First-principles data

| formula | system | theory | remark | result |
|---|---|---|---|---|
| β-Si3N4(0001) with 6.0 NH2 and 6.0 NH per nm² | Cl atom (in BCl2; bonded to B; one of 2 alike) of the adsorbed product of the step N-H* + BCl3 → N-BCl2* + HCl, coverage 0.67 per nm² | r2SCAN+rVV10 | the product may have lower forms | bond length Cl-B 1.78 Å; height above the adsorbate-free surface's top heavy atom 2.4 Å |
| amorphous InGaZnO4 with 6.9 OH groups/nm² | Cl atom (bonded to B, and to Zn of the surface) of intact adsorbed BCl3, coverage 0.86 per nm² | r2SCAN+rVV10 | one small patch, and a learned potential made the glass; the surface is metastable, as it has a lower form; a bond of the surface opens | bond length Cl-B 2.01 Å; bond length Cl-Zn (to the surface) 2.42 Å; height above the adsorbate-free surface's top heavy atom -1.3 Å |